Relaxed structures from a DFT study of these cases:
- cleavage on the (101) plane of TaAl3 (I4/mmm); D022 structure
- the (101) surface of TaAl3 (I4/mmm); D022 structure

They can include metastable forms, forms that only their symmetry keeps from distorting, and reference structures, such as a clean host or a free molecule. Many lattices were held, and may come from another functional. Learned potentials proposed many of the starting structures, and made any amorphous part.

A slab (15 Al and 5 Ta atoms), relaxed in r2SCAN with the first 6 atoms held:
20
Lattice="3.8329 0 0 1.9165 4.6602 0 0 0 29.1" pbc="T T F"
Al 1.916 1.216 12.364
Al 1.916 3.941 13.238
Al 3.833 2.005 14.111
Ta 1.916 0.069 14.985
Al 1.916 2.793 15.858
Al 3.833 0.857 16.731
Al 1.916 0.519 6.34
Al 1.916 3.438 7.119
Ta 3.833 1.574 7.976
Al 3.833 4.293 8.885
Al 1.916 2.329 9.748
Al 3.833 0.424 10.612
Ta 3.833 3.153 11.49
Al 3.833 3.586 17.621
Ta 1.916 1.647 18.465
Al 1.916 4.359 19.372
Al 3.833 2.37 20.25
Al 1.916 0.433 21.176
Ta 1.916 3.15 21.936
Al 3.833 1.282 22.783

A slab (15 Al and 5 Ta atoms), relaxed in r2SCAN with the first 6 atoms held:
20
Lattice="3.8329 0 0 1.9165 4.6602 0 0 0 29.1" pbc="T T F"
Al 3.833 2.005 12.364
Ta 1.916 0.069 13.238
Al 1.916 2.793 14.111
Al 3.833 0.857 14.985
Al 3.833 3.581 15.858
Ta 1.916 1.645 16.731
Ta 3.833 1.608 6.423
Al 3.833 4.336 7.045
Al 1.916 2.493 7.935
Al 3.833 0.454 8.857
Ta 3.833 3.168 9.756
Al 1.916 1.231 10.609
Al 1.916 3.968 11.484
Al 1.916 4.358 17.621
Al 3.833 2.395 18.512
Al 1.916 0.473 19.396
Ta 1.916 3.207 20.228
Al 3.833 1.244 21.106
Al 3.833 3.996 22.177
Al 1.916 2.008 22.791

A slab (15 Al and 5 Ta atoms), relaxed in r2SCAN with the first 6 atoms held:
20
Lattice="3.8329 0 0 1.9165 4.6602 0 0 0 30.8" pbc="T T F"
Al 3.833 2.005 13.238
Ta 1.916 0.069 14.111
Al 1.916 2.793 14.985
Al 3.833 0.857 15.858
Al 3.833 3.581 16.731
Ta 1.916 1.645 17.605
Al 1.916 3.558 6.217
Al 3.833 4.293 7.984
Al 1.916 2.387 8.761
Al 3.833 0.459 9.724
Ta 3.833 3.181 10.622
Al 1.916 1.246 11.467
Al 1.916 3.969 12.344
Al 1.916 4.371 18.465
Al 3.833 2.472 19.379
Al 1.916 0.445 20.181
Ta 1.916 3.176 21.323
Al 3.833 1.172 21.69
Al 3.833 2.528 23.719
Ta 1.916 4.365 23.808

A slab (15 Al and 5 Ta atoms, net moment 0.7 μB), relaxed in r2SCAN with the first 6 atoms held:
20
Lattice="3.8329 0 0 1.9165 4.6602 0 0 0 29.1" pbc="T T F"
Al 1.916 1.216 12.364
Al 1.916 3.941 13.238
Al 3.833 2.005 14.111
Ta 1.916 0.069 14.985
Al 1.916 2.793 15.858
Al 3.833 0.857 16.731
Al 1.916 0.593 6.331
Al 1.916 3.45 7.124
Ta 3.833 1.578 7.985
Al 3.833 4.292 8.873
Al 1.916 2.338 9.747
Al 3.833 0.426 10.612
Ta 3.833 3.154 11.492
Al 3.833 3.584 17.62
Ta 1.916 1.644 18.466
Al 1.916 4.357 19.37
Al 3.833 2.369 20.248
Al 1.916 0.429 21.172
Ta 1.916 3.146 21.935
Al 3.833 1.283 22.777

A slab (30 Al and 10 Ta atoms, net moment 1.5 μB), relaxed in r2SCAN with the first 12 atoms held:
40
Lattice="1.9165 4.6602 0 -5.7494 4.6602 0 0 0 29.1" pbc="T T F"
Al -3.833 5.877 12.364
Al 0 5.877 12.364
Al -1.916 3.941 13.238
Al -3.833 8.601 13.238
Al 0 2.005 14.111
Al -1.916 6.665 14.111
Ta -3.833 4.729 14.985
Ta 0 4.729 14.985
Al -1.916 2.793 15.858
Al -3.833 7.453 15.858
Al 0 0.857 16.731
Al -1.916 5.517 16.731
Al -3.833 5.238 6.336
Al 0 5.238 6.336
Al -1.916 3.444 7.125
Al -3.833 8.104 7.125
Ta 0 1.574 7.984
Ta -1.916 6.234 7.984
Al -3.833 4.288 8.875
Al 0 4.288 8.875
Al -1.916 2.334 9.747
Al -3.833 6.995 9.747
Al 0 0.425 10.611
Al -1.916 5.085 10.611
Ta -3.833 3.152 11.493
Ta 0 3.152 11.493
Al -3.833 3.586 17.619
Al 0 3.586 17.619
Ta -1.916 1.646 18.466
Ta -3.833 6.306 18.466
Al -1.916 4.36 19.37
Al -3.833 9.02 19.37
Al 0 2.375 20.247
Al -1.916 7.035 20.247
Al -3.833 5.095 21.168
Al 0 5.095 21.168
Ta -1.916 3.152 21.935
Ta -3.833 7.813 21.935
Al 0 1.291 22.775
Al -1.916 5.951 22.775

A slab (30 Al and 10 Ta atoms), relaxed in r2SCAN with the first 10 atoms held:
40
Lattice="1.9165 4.6602 0 -5.7494 4.6602 0 0 0 30" pbc="T T F"
Al -1.917 3.941 13.237
Al -3.833 8.601 13.237
Al 0 2.005 14.111
Al -1.917 6.665 14.111
Ta -3.833 4.729 14.984
Ta 0 4.729 14.984
Al -1.917 2.793 15.858
Al -3.833 7.453 15.858
Al 0 0.857 16.731
Al -1.917 5.517 16.731
Al -3.843 5.282 6.383
Al -1.933 3.483 7.116
Al -3.819 8.156 7.113
Ta 0.01 1.629 8.037
Ta -1.923 6.274 8.059
Al -0.002 4.364 8.75
Al -3.826 4.323 8.898
Al -1.912 2.402 9.724
Al -3.836 7.092 9.731
Al -0.015 0.453 10.599
Al -1.899 5.102 10.602
Ta -3.835 3.16 11.51
Ta 0.001 3.167 11.5
Al -3.834 5.88 12.352
Al 0.001 5.885 12.356
Al -3.832 3.578 17.617
Al -0.001 3.572 17.613
Ta -1.918 1.631 18.468
Ta -3.831 6.297 18.459
Al -1.902 4.344 19.37
Al -3.851 9.016 19.367
Al -0.005 2.396 20.244
Al -1.913 7.026 20.237
Al -3.84 5.134 21.071
Al 0.001 5.094 21.219
Ta -1.926 3.169 21.932
Ta -3.826 7.844 21.91
Al 0.016 1.315 22.853
Al -1.931 5.961 22.856
Al -3.823 4.175 23.586

A slab (30 Al and 10 Ta atoms, net moment 1.4 μB), relaxed in r2SCAN with the first 12 atoms held:
40
Lattice="3.8329 0 0 0 9.3204 0 0 0 29.1" pbc="T T F"
Al 1.916 1.216 12.364
Al 0 5.877 12.364
Al 1.916 3.941 13.238
Al 0 8.601 13.238
Al 0 2.005 14.111
Al 1.916 6.665 14.111
Ta 1.916 0.069 14.985
Ta 0 4.729 14.985
Al 1.916 2.793 15.858
Al 0 7.453 15.858
Al 0 0.857 16.731
Al 1.916 5.517 16.731
Al 1.916 0.578 6.336
Al 0 5.238 6.336
Al 1.916 3.444 7.125
Al 0 8.104 7.125
Ta 0 1.574 7.984
Ta 1.916 6.234 7.984
Al 0 4.288 8.875
Al 1.916 8.949 8.875
Al 1.916 2.334 9.747
Al 0 6.995 9.747
Al 0 0.425 10.611
Al 1.916 5.085 10.611
Ta 0 3.152 11.493
Ta 1.916 7.812 11.493
Al 0 3.586 17.619
Al 1.916 8.246 17.619
Ta 1.916 1.646 18.466
Ta 0 6.306 18.466
Al 1.916 4.36 19.37
Al 0 9.02 19.37
Al 0 2.375 20.247
Al 1.916 7.035 20.247
Al 1.916 0.435 21.168
Al 0 5.095 21.168
Ta 1.916 3.152 21.935
Ta 0 7.813 21.935
Al 0 1.291 22.775
Al 1.916 5.951 22.775

A slab (30 Al and 10 Ta atoms), relaxed in r2SCAN with the first 10 atoms held:
40
Lattice="3.8329 0 0 0 9.3204 0 0 0 30" pbc="T T F"
Al 1.917 3.941 13.238
Al 0 8.601 13.238
Al 0 2.005 14.111
Al 1.917 6.665 14.111
Ta 1.917 0.069 14.985
Ta 0 4.729 14.985
Al 1.917 2.793 15.858
Al 0 7.454 15.858
Al 0 0.857 16.732
Al 1.917 5.517 16.732
Al 0 5.237 6.415
Al 1.917 3.47 7.116
Al 0 8.181 7.124
Ta 0 1.651 8.001
Ta 1.917 6.267 8.062
Al 1.917 9.032 8.725
Al 0 4.325 8.919
Al 1.917 2.38 9.715
Al 0 7.094 9.736
Al 0 0.434 10.577
Al 1.917 5.114 10.627
Ta 0 3.151 11.499
Ta 1.917 7.823 11.514
Al 1.917 1.214 12.345
Al 0 5.883 12.366
Al 0 3.584 17.624
Al 1.917 8.235 17.604
Ta 1.917 1.647 18.471
Ta 0 6.296 18.456
Al 0 9.005 19.343
Al 1.917 4.364 19.393
Al 1.917 7.025 20.234
Al 0 2.419 20.254
Al 1.917 0.474 21.051
Al 0 5.087 21.244
Ta 0 7.852 21.908
Ta 1.917 3.147 21.969
Al 1.917 5.938 22.846
Al 0 1.328 22.854
Al 1.917 8.882 23.554

A slab (30 Al and 10 Ta atoms, net moment 1.2 μB), relaxed in r2SCAN with the first 10 atoms held:
40
Lattice="1.9165 4.6602 0 -5.7494 4.6602 0 0 0 30" pbc="T T F"
Al -1.917 3.941 13.237
Al -3.833 8.601 13.237
Al 0 2.005 14.111
Al -1.917 6.665 14.111
Ta -3.833 4.729 14.984
Ta 0 4.729 14.984
Al -1.917 2.793 15.858
Al -3.833 7.453 15.858
Al 0 0.857 16.731
Al -1.917 5.517 16.731
Al -3.843 5.273 6.382
Al -1.934 3.478 7.115
Al -3.819 8.158 7.119
Ta 0.013 1.629 8.036
Ta -1.926 6.273 8.056
Al -0.003 4.363 8.753
Al -3.825 4.322 8.9
Al -1.912 2.402 9.723
Al -3.836 7.088 9.735
Al -0.014 0.451 10.6
Al -1.899 5.101 10.603
Ta -3.835 3.16 11.509
Ta 0 3.166 11.5
Al -3.834 5.879 12.353
Al 0.001 5.884 12.356
Al -3.832 3.579 17.616
Al -0.001 3.573 17.612
Ta -1.917 1.632 18.469
Ta -3.831 6.298 18.459
Al -1.902 4.346 19.369
Al -3.85 9.017 19.366
Al -0.005 2.396 20.246
Al -1.913 7.03 20.234
Al -3.841 5.135 21.069
Al 0.003 5.095 21.215
Ta -1.93 3.169 21.932
Ta -3.823 7.845 21.913
Al -1.931 5.96 22.85
Al 0.017 1.32 22.854
Al -3.823 4.185 23.587
